WC run on Ag₃Cu [P6₃/mmc, #194] finished: calculated E_gap = 0.00 eV
LDA run on Cu₂SiSe₃(010) surface [Cc, #9], slab thickness = 17.4 Å finished: calculated E_gap = 0.36 eV
PBEsol+DMFT run on V₃Mn₂Co [P4/mmm, #123] finished: calculated E_gap = 0.00 eV
PBEsol run on Sc₃Ag₂Ga₄(001) surface [C2/m, #12], slab thickness = 14.5 Å finished: calculated E_gap = 0.00 eV
HISS run on ScPdP [P6̄2m, #189] finished: calculated E_gap = 0.00 eV
r2SCAN+SOC run on PdHg(001) surface [P2₁3, #198], slab thickness = 13.0 Å finished: calculated E_gap = 0.00 eV
HISS run on Rh₂PtIn [I4/mmm, #139] finished: calculated E_gap = 0.00 eV
rev-vdW-DF2 run on Nb₂VSi₂ [P4/mbm, #127] finished: calculated E_gap = 0.00 eV
HSE12 run on SrMnSi, slab cut parallel to the (100) plane, ca. 10 Å thick, in the ordered crystal's own setting, outermost Sr sites occupied by Ba finished: calculated E_gap = 0.00 eV
HSE06 run on U₂Ir₂In(100) surface [P4/mbm, #127], slab thickness = 7.6 Å finished: calculated E_gap = 0.00 eV
r²SCAN run on Hf₅Zn₃ [P4/mmm, #123] finished: calculated E_gap = 0.00 eV
PBEsol+DMFT run on ZrTaNbMoS₈ [Pmm2, #25] finished: calculated E_gap = 0.00 eV
r²SCAN run on In6Ga2NAs7 [P1] (remark: doubtful: the gap is so narrow that the bands may be crossed or inverted) finished: calculated E_gap = 0.06 eV
r²SCAN run on Sr₃RhIn₃Sn₂(101̄0) surface [P6̄2m, #189], slab thickness = 6.7 Å finished: calculated E_gap = 0.00 eV
HSE06 run on ScZr₂N₃, slab cut parallel to the (101̄0) plane, roughly 11 Å in thickness, corresponding to a {211} face of the cubic parent finished: calculated E_gap = 0.00 eV
HSE06 run on Zn₂ZrTi₂SnO₁₀ [Cm, #8] finished: calculated E_gap = 4.42 eV
LDA run on Ni₂CuSn₄(0001) surface [R3̄m, #166], slab thickness = 8.6 Å finished: calculated E_gap = 0.00 eV
r²SCAN run on TiRuRhAl(110) surface [F4̄3m, #216], slab thickness = 4.3 Å finished: calculated E_gap = 0.00 eV
HSE06 run on Fe₇Ni₃, slab cut parallel to the (100) plane, t_film ≈ 13 Å, surface ∥ parent {110}_cubic, outermost Fe → Ru finished: calculated E_gap = 0.00 eV
HSE12 run on IrCuZnGa [I4̄m2, #119] finished: calculated E_gap = 0.00 eV
PBEsol run on LaIrSn [P-62m] finished: calculated E_gap = 0.00 eV
LDA run on MgTiO3 [P-1], (100) surface, 20.1 Å film finished: calculated E_gap = 3.45 eV; vs expt.: bulk MgTiO3 (R-3): band gap 3.7 eV (298 K)
HSE06 run on ordered Mg₀.₈Zn₀.₂Cu(110) surface [P4/mmm, #123], slab thickness = 8.7 Å finished: calculated E_gap = 0.00 eV
HSE06 run on dinickel boride(110) surface [Fm3̄m, #225], slab thickness = 8.5 Å finished: calculated E_gap = 0.00 eV; vs expt.: bulk Ni2B (I4/mcm): band gap 0 eV (metallic, no gap)